Calculated properties

| Compound | Space group | Case | Method | Remark | Result |
|---|---|---|---|---|---|
| CW3 | Pnma | - | optB88-vdW | - | near-Fermi-level density of states (DOS, window half-width ≈ 0.4 eV) 0.453 states/eV per atom |
| F6FeK | R-3 | - | hybrid DFT (HSE06) | doubtful | harmonic average of the effective mass of holes over crystal directions 6.488 m_0 |
| As4HfNi3PdTi2 | Pm | - | MS-B86bl | - | near-Fermi-level density of states (DOS, window half-width ≈ 0.4 eV) 0.376 states/eV per atom |
| CoGe4Ni2Pd | Pm | - | DFT (r2SCAN) | doubtful: it includes the strain energy of another functional's geometry | enthalpy of formation -0.27 eV/atom |
| Ir7Zn | Fm-3m | - | DFT (PBEsol) | - | V/N 14.0 Å³ per atom |
| MoS4V | R3m | - | TASK | - | magnetic moment per atom 0.17 μB per atom |
| Al5Co4Mo | P4/mmm | +2.4% biaxial strain parallel to (001) | DFT (r2SCAN) | - | V/N 12.3 Å³ per atom |
| PrRbS2 | R-3m | - | DFT (r2SCAN) | - | enthalpy of formation -2.16 eV/atom |